compound, case, functional, result
reactant complex of the gas-phase protolysis Mo((CH3)3CN)2Cl2 + HCOOH → Mo((CH3)3CN)2(HCOO)Cl + HCl, calculated as a singlet, ωB97X-D3(BJ), r(Mo–Cl) of the scissile bond 2.40 Å; Mo-Cl Mayer bond order (bond broken by the reaction) 0.80; r(H–O) of the scissile bond 1.00 Å; H-O Mayer bond order (bond broken by the reaction) 0.86; distance between the Mo and O atoms that become bonded in the reaction 2.34 Å; Mayer bond order (MBO) of the Mo–O bond created during the reaction 0.27
the gas-phase ligand exchange MoOF4 + TiCl4 → MoOClF3 + TiCl3F, -, ωB97X-D3(BJ), length of the new molybdenum–chlorine bond in the first reaction product 2.26 Å; MBO(Mo–Cl) for the new bond in the first product 1.08; net atomic charge of Mo in the first product by Hirshfeld partitioning 1.05 e; Ti-F bond length in the second product (bond formed by the reaction) 1.73 Å; Mayer bond order between the newly bonded Ti and F atoms in the second product 1.03; charge on the titanium centre in the second product by Hirshfeld partitioning 0.52 e
the gas-phase protolysis MoOCl4 + CH3SH → MoO(CH3S)Cl3 + HCl, -, ωB97X-D3(BJ), r(Mo–Cl) of the reacting bond in the first reactant 2.27 Å; Mayer's bond order for the reacting molybdenum-chlorine bond in the first-listed reactant 1.09; Hirshfeld charge q_Mo in reactant 1 0.82 e; r(H-S) for the reacting bond of reactant 2 1.34 Å; second-reactant Mayer bond order for the H–S bond that undergoes reaction 0.98